We ran mBJ on cubic perovskite NaNbO$_{3}$ (remark: doubtful) and found that its m$_{h}$* (harmonic average over directions) is 1.892 m_0.
When Ag1 Al1 [P-6m2] (under uniaxial strain of +0.8% in the [0001] direction) is calculated with DFT (PBEsol) (remark: doubtful), the strain energy E$_{s}$ is 0.569 meV per atom.
When BiSbO4 [P-4m2] is calculated with vdW-DF-C09, the density of electronic states g(E) within roughly 0.2 eV on either side of the Fermi level is 0.286 states/eV per atom.
We ran PET-OMat-S (machine-learned potential) on Ca1 Nd1 O5 V2 [P4/mmm] and found that its polycrystalline shear modulus in the Voigt-Reuss-Hill approximation is 38.52 GPa, its Young's modulus (Voigt–Reuss–Hill average) is 105.1 GPa, its c$_{11}$ is 208.1 GPa, its c$_{12}$ is 168.9 GPa, its c$_{13}$ is 72.58 GPa and its c$_{33}$ is 165.0 GPa.
When B1 N2 Sc1 [Cm] (+2% isotropic strain within the (001) plane) is calculated with CHGNet 0.3.0 (machine-learned potential), the strain energy E$_{s}$ is 6.460 meV per atom and the half-trace of the in-plane stress tensor (compression negative) is 4.937 GPa.
When F6 La1 Lu1 [P2/m] is calculated with SevenNet-l3i5 (machine-learned potential), the polycrystalline shear modulus in the Voigt-Reuss-Hill approximation is 31.48 GPa and the Young's modulus (Voigt–Reuss–Hill average) is 83.57 GPa.
When Ga3 N8 V3 [P-6] (under uniaxial strain of -1.6% in the [11-20] direction) is calculated with r2SCAN meta-GGA, the mean atomic volume is 12.8 Å^3/atom.
We ran r2SCAN meta-GGA on Al2 Bi1 La1 O6 [R32] (-1% isotropic strain within the (0001) plane) and found that its out-of-plane strain normal to (0001) is 0.486 %.
We ran DFT (PBEsol) on Nd1 Pd2 Si2 [I4/mmm] (+2.4% biaxial strain in (001), no Poisson relaxation) (remark: doubtful: the run may have ended in a false, metastable or unconverged electronic or spin state) and found that its density of electronic states g(E) within roughly 0.2 eV on either side of the Fermi level is 3.459 states/eV per atom, its spin polarisation near the Fermi level is 81.80 %, its maximum atom-resolved spin moment is 3.040 μB and its strain energy E$_{s}$ is 62.02 meV per atom.
When Ca1 I3 Na1 [Pnma] is calculated with revPBE (remark: doubtful: it includes the strain energy of another functional's geometry), the enthalpy of formation is -1.61 eV per atom.
When Cl2 La2 P2 Sr1 [Cc] (+1% biaxial strain in (001), no Poisson relaxation) is calculated with DFT (PBE), the calculated minimum direct band gap is 1.208 eV.
When Ti2CdPb [Pmmm] (+0.75% biaxial strain in the (001) plane) is calculated with DFT (PBE), the density of electronic states g(E) within roughly 0.2 eV on either side of the Fermi level is 0.871 states/eV per atom, the Fermi velocity averaged over the Fermi surface is 3.049 10⁵ m/s, the strain energy E$_{s}$ is 1.141 meV per atom and the half-trace of the in-plane stress tensor (compression negative) is 1.242 GPa.